r2SCAN predicts that LaCo2Ga2 in I4/mmm has a volume per atom of 17.2 Å3/atom.

PBEsol predicts that CeCl6CsRb2 in R3, rhombohedral has a modulus of rigidity (Hill average) of 4.30 GPa, a Young's modulus (Voigt–Reuss–Hill average) of 11.69 GPa, a C<sub>11</sub> of 22.61 GPa, a C<sub>12</sub> of 14.77 GPa, a C<sub>13</sub> of 10.52 GPa and a C<sub>33</sub> of 14.11 GPa.

HSE06 predicts that YZnSbO in No. 129 has a calculated E<sub>g</sub> of 0.78 eV.

HSE06 predicts that Mo<sub>4</sub>Si<sub>3</sub>Ge in No. 12 has a calculated E<sub>g</sub> of 0.00 eV.